DFT results

At the HSE level, Al5NAs4 (space group Imm2) (on the lattice of Ga5NAs4) shows a calculated E_g of 0.6 eV.

According to HSE, LaYO3 (space group R-3) has a calculated E_g of 5.4 eV.

At the TPSS level, ordered Hf₀.₅Zr₀.₅Ge (space group R3̄m) shows a volume of 20 Å3/atom.

According to r2SCAN+rVV10, Mg₃PtPd₂ (space group P4/mmm) has a volume of 15 Å3/atom.

According to GGA-PBEsol, Sc₂N (space group P3̄m1) (in the Sc₂O lattice) (remark: without LO-TO splitting) has a highest Γ-point phonon frequency of 475 cm-1.

At the rVV10 level, β-KrF₂ (external pressure of 1 GPa) shows a volume of 19 Å3/atom.

At the GGA-PBEsol level, SnSi₆C (space group P3m1) (external pressure of 15 GPa) shows a volume strain ε_V of -13.06 %.

According to SG4, Ni₃C (space group R3̄c) ((101̄0)-plane biaxial strain: +1%) has a volume of 10 Å3/atom.

According to LDA, Mo₄ZrN₄ (space group I4/m) has a calculated E_g of 0.0 eV.

At the GGA-PBEsol level, GaAl2BP4 (space group P3m1) (+1.5% biaxial strain in the (0001) plane) shows a unit-cell edge length a of 3.735 Å, a c-axis length of 12.27 Å, a ρ of 2.896 g cm⁻³, a mean distance to the closest neighbouring atom of 2.227 Å, a shortest P nearest-neighbour distance of 1.981 Å and a distance from P to its farthest first-shell neighbor of 2.382 Å.

According to LDA, CaMg₂Ag₂ (space group I4/mmm) has a DOS within ~0.2 eV of E_F of 0.499 states/eV per atom.

At the r2SCAN+D4+SOC level, KNaF2 (space group R-3m) shows a formation enthalpy of -2.6 eV per atom.

According to HSE, TaFeIrAl (space group F4̄3m) has a min. optical phonon freq. at Γ (imag. as negative) of 163.6 cm-1.

According to PET-OMAD-S (machine-learned potential), SrAsH (space group P2₁/m) ((010)-plane biaxial strain: -1.6%) (remark: without LO-TO splitting) has a highest Γ-point phonon frequency of 1873 cm-1.

According to GGA-PBEsol, Sc₂HfInC (space group P4/mmm) has a DOS within ~0.4 eV of E_F of 0.405 states/eV per atom.

At the LDA level, CsTl₂I₃ (space group P3̄m1) (remark: without LO-TO splitting) shows a highest Γ-point phonon frequency of 94 cm-1.